Formula, Space group, Case, lab value, Functional, Result
ThMn2P2, I4/mmm, no spin, -, r²SCAN, average volume per atom 15.2 Å³ per atom
PtSbAs, #198, -, -, GGA-PBE, magnetic moment per atom 0.00 μB/atom
Ba₂(BO₃)(NO₃), #59, -, -, r²SCAN, density ρ 4.87 g/cm³; cohesion energy 5.36 eV per atom
LaBeAl, #187, -, -, r²SCAN, rigidity modulus 33.8 GPa; elastic modulus (E) 86 GPa
ZrBeC, #187, -, -, r²SCAN, average volume per atom 10.4 Å³ per atom
Li2PtAs2, P21/c, -, -, HSE, theoretical band gap E_g 0.19 eV
Ba₂RuO₃(BO₃), #166, -, -, r²SCAN, theoretical smallest valence-to-conduction band separation at the same k-point 1.43 eV
Re2Fe3Si, P63/mmc, -, -, r²SCAN, rigidity modulus 119 GPa; elastic modulus (E) 308 GPa
La₆Sn₃Br₂Cl₄, #156, -, -, r²SCAN+rVV10, heat of formation -1.85 eV per atom
Ti₃Ru₃AlGe₂, #189, -, -, r²SCAN, density ρ 7.86 g/cm³; energy relative to competing phases 58 meV/atom; cohesion energy 5.64 eV per atom; DOS at the Fermi level 0.39 per eV per atom
CeRh₂P₂, #129, -, -, r²SCAN, magnetic moment per atom 0.00 μB/atom
BiMnF₈, #44, -, -, r²SCAN+U+rVV10, max. atomic moment 3.12 μB; magnetic polarization J 0.00 T; E(lowest non-FM order) − E(FM) -10 meV per magnetic atom
Cr2TaWO8, P2, -, -, r²SCAN, density ρ 7.76 g/cm³; cohesion energy 6.35 eV per atom
U₄Ga₁₃, #229, -, -, GGA-PBE, density ρ 9.46 g/cm³; energy relative to competing phases 40 meV/atom; cohesion energy 3.69 eV per atom; DOS at the Fermi level 0.85 per eV per atom
MgAlO(PO₄), #15, -, MgAlO(PO4) (phase not stated): formation enthalpy = -2394 kJ/mol, r²SCAN, heat of formation -2.92 eV per atom
BaIr₂Si₂, #139, -, -, r²SCAN, rigidity modulus 63 GPa; elastic modulus (E) 150 GPa